Formula; Space group; System; Theory; Remark; Surface energy per unit area [J/m2]
hexagonal Cu1 Ge1 Ni1; P6_3/mmc; (10-12) slab, no spin; r²SCAN; -; 1.10
monoclinic C1 N4 Sc3 Th1 Zr1; C2/m; (100) slab; r²SCAN; -; 0.66
CaZrO3; R-3; (01-12) surface; r²SCAN; -; 1.18
tetragonal C41 Si39; P-42m; (001) slab; r²SCAN; -; 3.73
rhombohedral Ce1 Mg1 N6 Zr3; R3m; (10-11) slab; r²SCAN; -; 1.50
eulytite (Bi4Si3O12); -; (100) slab; r²SCAN; perhaps lowered by a distortion; 0.99
CaNd3Ru4O12; Pm; (100) surface; r²SCAN; -; 1.46
orthorhombic Al1 Cu1 Pt3; Cmcm; (151) slab; r²SCAN; -; 1.66
cubic Lu2 O7 Sn2; Fd-3m; (211) slab; r²SCAN; may be polar; 1.94
monoclinic C6 Hf5 Nb1; C2/m; (10-1) slab; r²SCAN; -; 1.77
triclinic Ba7 I1 K1 O16 Te1 V4; P1; (11-1) slab; r²SCAN; may be polar; 0.51
triclinic C1 Ge7 In7 O28 Sc1; P1; (-113) slab; r²SCAN; -; 0.97
hexagonal Bi1 Ca1 Cu1; P6_3/mmc; (0001) slab; r2SCAN+rVV10; -; 0.93
orthorhombic Ag1 Cs1 S1 Te2 Zr1; Cmcm; (130) slab; r2SCAN+rVV10; -; 0.41
AlB2-type ThSi2; -; (11-20) slab; r2SCAN+rVV10; -; 1.17
monoclinic Al1 Ge1 Pt2; P2_1/c; (101) slab; GGA-PBEsol; -; 1.51
cubic Au1 Rh4 Sb12; Im-3; (301) slab; r²SCAN; -; 0.74
hexagonal Np1 Pt3; P6_3/mmc; (10-12) slab; GGA-PBEsol; -; 1.75
orthorhombic B2 Fe1 W2; Immm; (010) slab; r²SCAN; -; 3.38
Li2MgCl4; Imma; (001) surface; r2SCAN+rVV10; -; 0.39
Mg8Zn3GaSe12; Cm; (31-2) surface; r²SCAN; -; 0.45
V7Ir; I4/mmm; (314) surface; r²SCAN; -; 3.18
cubic Cd1 S4 Tb2; Fd-3m; (100) slab; r²SCAN; -; 0.67
monoclinic O8 Pb1 Sn3; P2/m; (201) slab; r2SCAN+rVV10; -; 1.40